Calculated properties

Crystal & Space group & System & Functional & Remark & Result \\
\hline
diamond cubic Si & Fd-3m & Mo on Si's site, charge -1, 1 unpaired electron, no free-carrier scattering, 1e20 defects/cm³ & r2SCAN + T-matrix and Boltzmann transport & this method missed its lab check on dopants that give free carriers; leaves out scattering by the defect's spin or reorientation; sensitive to a small gap between the defect's levels & relative decrease in lattice thermal conductivity κ$_L$ at 300 K 56 %; excess thermal resistivity at 300 K 7.7 m K/kW \\
4H-silicon carbide & - & hydrogen replacing carbon (H$_\text{C}$), polytype 4H, site C(k), defect charge -1, H off-site after relaxation, free-carrier scattering excluded, 1E20 defects/cm3, directional avg. & r2SCAN + T-matrix and Boltzmann transport & this method missed its lab check on dopants that give free carriers; the defect's scattering is probably a little low; rough, as a distortion around the defect is nearly unstable & relative decrease in lattice thermal conductivity κ$_L$ at 300 K 76 %; excess thermal resistivity at 300 K 7.4 m K/kW \\
rock-salt magnesium oxide & - & hafnium replacing magnesium (Hf$_\text{Mg}$), charge state +1, 1 unpaired electron, free-carrier scattering neglected, defect concentration 1 × 10²⁰ cm⁻³ & PBEsol (partly with r2SCAN force constants) + T-matrix and Boltzmann transport & the same calculation in r2SCAN missed its lab check on dopants that give free carriers; the defect's scattering is probably a little low; leaves out scattering by the defect's spin or reorientation; the force constants are rough; sensitive to a small gap between the defect's levels & relative decrease in lattice thermal conductivity κ$_L$ at 300 K 42 %; excess thermal resistivity at 300 K 13 m K/kW \\
monoclinic zirconium dioxide & - & silicon replacing zirconium (Si$_\text{Zr}$), charge state 0, optimized geometry with off-center Si, 1E20 defects/cc, directional average & HSE06 (partly with r2SCAN force constants) + T-matrix and Boltzmann transport & the same calculation in r2SCAN missed its lab check; the host's anharmonic force constants fit less well than usual & relative decrease in lattice thermal conductivity κ$_L$ at 300 K 20 %; excess thermal resistivity at 300 K 24 m K/kW \\
wurtzite AlN & P63mc & W on Al's site, charge +2, 1 unpaired electron, no free-carrier scattering, 1e20 defects/cm³, averaged over directions & r2SCAN + T-matrix and Boltzmann transport & this method missed its lab check on dopants that give free carriers; the defect's scattering is probably a little low; leaves out scattering by the defect's spin or reorientation; the force constants are rough & relative decrease in lattice thermal conductivity κ$_L$ at 300 K 74 %; excess thermal resistivity at 300 K 8.1 m K/kW \\
zinc-blende Ge$_{0.5}$Si$_{0.5}$ & - & platinum interstitial (Pt$_\text{i}$), ordered structure, neutral charge state, defect concentration 1×10²⁰ cm⁻³ & HSE06 (partly with r2SCAN force constants) + T-matrix and Boltzmann transport & the same calculation in r2SCAN missed its lab check; may not be converged in the phonon mesh; from a small supercell, whose images affect the defect strongly; the real, disordered material conducts heat much less well; rough, as an atom is too loosely held to be harmonic & relative decrease in lattice thermal conductivity κ$_L$ at 300 K 78 %; excess thermal resistivity at 300 K 27 m K/kW \\
cubic boron arsenide & F-43m, No. 216 & nickel replacing boron (Ni$_\text{B}$), 1×10²⁰ cm⁻³ of defects in the +1 charge state, neglecting phonon-carrier scattering & PBEsol (partly with r2SCAN force constants) + T-matrix and Boltzmann transport & the same calculation in r2SCAN missed its lab check on dopants that give free carriers; rough, as its electronic state depends on the k-points; the force constants are rough; sensitive to a small gap between the defect's levels & relative decrease in lattice thermal conductivity κ$_L$ at 300 K 93 %; excess thermal resistivity at 300 K 10 m K/kW \\
sapphire (aluminum oxide) & - & manganese interstitial (Mn$_\text{i}$), 1 × 10^20 defects per cm^3, each with charge +3 and 2 unpaired electrons, no scattering by free carriers, mean over crystal directions & r2SCAN + T-matrix and Boltzmann transport & this method missed its lab check on dopants that give free carriers; the defect's scattering is probably a little low; leaves out scattering by the defect's spin or reorientation & relative decrease in lattice thermal conductivity κ$_L$ at 300 K 28 %; excess thermal resistivity at 300 K 9.7 m K/kW \\
zinc-blende gallium arsenide & F-43m, No. 216 & gold interstitial (Au$_\text{i}$), 1×10²⁰ cm⁻³ of defects in the +1 charge state, neglecting phonon-carrier scattering & HSE06 (partly with r2SCAN force constants) + T-matrix and Boltzmann transport & the same calculation in r2SCAN missed its lab check on dopants that give free carriers; the defect's scattering is probably a little low; rough, as an atom is too loosely held to be harmonic & relative decrease in lattice thermal conductivity κ$_L$ at 300 K 62 %; excess thermal resistivity at 300 K 36 m K/kW \\
ZnTe (zinc telluride) & F-43m, No. 216 & antimony replacing tellurium (Sb$_\text{Te}$), 1×10²⁰ cm⁻³ of defects in the -1 charge state, neglecting phonon-carrier scattering & HSE06 (partly with r2SCAN force constants) + T-matrix and Boltzmann transport & the same calculation in r2SCAN missed its lab check on dopants that give free carriers; the defect's scattering is probably a little low; the change in the bonds probably reaches beyond the atoms calculated & relative decrease in lattice thermal conductivity κ$_L$ at 300 K 4.9 %; excess thermal resistivity at 300 K 2.8 m K/kW \\
ZnInGaO$_4$ (indium gallium zinc oxide) & R3m, No. 160 & platinum replacing gallium (Pt$_\text{Ga}$), ordered structure, charge state -1, off-center Pt, free-carrier scattering neglected, defect concentration 1 × 10²⁰ cm⁻³, directionally averaged & HSE06 (partly with r2SCAN force constants) + T-matrix and Boltzmann transport & the same calculation in r2SCAN missed its lab check on dopants that give free carriers; the defect's scattering is probably a little low; the real, disordered material conducts heat much less well; probably a little high, from the phonon mesh & relative decrease in lattice thermal conductivity κ$_L$ at 300 K 28 %; excess thermal resistivity at 300 K 16 m K/kW \\
rutile tin dioxide & P4$_2$/mnm, No. 136 & lanthanum replacing tin (La$_\text{Sn}$), defects of charge -1 at 1×10²⁰ cm⁻³, no scattering by free electrons or holes, mean over crystal directions & PBEsol (partly with r2SCAN force constants) + T-matrix and Boltzmann transport & the same calculation in r2SCAN missed its lab check on dopants that give free carriers; the defect's scattering is probably a little low & relative decrease in lattice thermal conductivity κ$_L$ at 300 K 33 %; excess thermal resistivity at 300 K 13 m K/kW \\
wurtzite gallium nitride & P6$_3$mc, No. 186 & sodium interstitial (Na$_\text{i}$), defects of charge +1 at 1×10²⁰ cm⁻³, no scattering by free electrons or holes, mean over crystal directions & PBEsol (partly with r2SCAN force constants) + T-matrix and Boltzmann transport & the same calculation in r2SCAN missed its lab check on dopants that give free carriers; the defect's scattering is probably a little low & relative decrease in lattice thermal conductivity κ$_L$ at 300 K 40 %; excess thermal resistivity at 300 K 3.0 m K/kW \\
monoclinic hafnia & - & arsenic replacing hafnium (As$_\text{Hf}$), defects of charge +1 at 1×10²⁰ cm⁻³, no scattering by free electrons or holes, mean over crystal directions & HSE06 (partly with r2SCAN force constants) + T-matrix and Boltzmann transport & the same calculation in r2SCAN missed its lab check on dopants that give free carriers; the defect's scattering is probably a little low; the host's anharmonic force constants fit less well than usual & relative decrease in lattice thermal conductivity κ$_L$ at 300 K 16 %; excess thermal resistivity at 300 K 14 m K/kW \\
β-silicon nitride & - & sodium interstitial (Na$_\text{i}$), defects of charge +1 at 1×10²⁰ cm⁻³, no scattering by free electrons or holes, mean over crystal directions & PBEsol (partly with r2SCAN force constants) + T-matrix and Boltzmann transport & the same calculation in r2SCAN missed its lab check on dopants that give free carriers; the defect's scattering is probably a little low; this method makes the pure crystal's conductivity far too high; a defect's relative effect may be much too large; rough, as an atom is too loosely held to be harmonic & relative decrease in lattice thermal conductivity κ$_L$ at 300 K 25 % \\